## BiISe (No. 186)
optPBE-vdW results
electron effective mass m*: 0.58 m_e

## In2GaAlSb2As2 (Cm), 2 + 2 superlattice
DFT-r2SCAN results
electron effective mass m*: 0.04 m_e

## CdSiN2 (I-42d)
PBEsol+D3(BJ) results
electron effective mass m*: 0.31 m_e

## 4H-Se₂Sn (No. 186)
r²SCAN+D3(BJ) results
electron effective mass m*: 0.30 m_e
expt.: Se2Sn (trigonal, P-3m1): electron mass 2.9 m_e (density-of-states)

## AsInSeZn (No. 160)
EV93 results
electron effective mass m*: 0.08 m_e

## BiLi₂SbSr₂Te₆ (No. 6), 1 + 1 superlattice
AM05 results
electron effective mass m*: 0.19 m_e

## HfO₆Pb₂Zr (No. 38), 2 + 2 superlattice
DFT-PBEsol results
electron effective mass m*: 0.34 m_e

## Al₂LaO₆Y (No. 123), 2 + 2 superlattice
DFT-HSE06 results
electron effective mass m*: 0.46 m_e

## α-AgGaO2 (R-3m)
DFT-r2SCAN results
electron effective mass m*: 0.35 m_e

## MgN₃PZn (No. 8), 1 + 1 superlattice
DFT-PBEsol results
electron effective mass m*: 0.34 m_e

## Br₂F₂KRb (No. 67), 2 + 2 superlattice
DFT-r2SCAN results
electron effective mass m*: 1.24 m_e

## Br₂CsF₄HfRb (No. 10), 2 + 2 superlattice
DFT-PBEsol results
electron effective mass m*: 0.98 m_e

## B₂PSb (No. 26)
DFT-r2SCAN results
electron effective mass m*: 0.27 m_e

## Ag₂SSeTl₂ (No. 99), 1 + 1 superlattice
rev-vdW-DF2 results
remark: doubtful: the gap is so narrow that the bands may be inverted
electron effective mass m*: 0.15 m_e

## Al₂Br₂SSe (No. 6)
rev-vdW-DF2 results
electron effective mass m*: 0.26 m_e

## BaMgO₄ (No. 5)
DFT (LDA) results
electron effective mass m*: 1.18 m_e